rSCAN gives hexagonal CdSiO2 (P-6m2) (remark: doubtful: it includes the strain energy of another functional's geometry) an E_form of -1.43 eV atom⁻¹.
PBE predicts that rhombohedral Al4Te3 (R-3m) has an E_form of -0.12 eV atom⁻¹.
r2SCAN predicts that In2GaAlSe6 (P-6m2) has an E_form of -0.61 eV atom⁻¹.
PET-OMat-S (machine-learned potential) predicts that tetragonal TiNi (P4/nmm) has an E_form of -0.33 eV atom⁻¹. When TiNi (B2, Pm-3m) is measured, the formation enthalpy is -68 kJ/mol, or -0.35 eV/atom.
PBE predicts that rhombohedral LiNbO3 (R-3) (R3 ordering, 57% unlike pairs) (remark: doubtful: it includes the strain energy of another functional's geometry) has an E_form of -2.49 eV atom⁻¹. Experimentally, LiNbO3 (hexagonal, R3c) has a formation enthalpy of -1365.2 kJ/mol (298 K).
PBEsol gives orthorhombic Nb2W3 (Fmmm) an E_form of -0.05 eV atom⁻¹.
MACE-MPA-0 (machine-learned potential) predicts that hexagonal HfMoN2 (P-6) has an E_form of -0.93 eV atom⁻¹.
WC predicts that AuLiSe (P4/mmm) (remark: doubtful: it includes the strain energy of another functional's geometry) has an E_form of -0.34 eV atom⁻¹.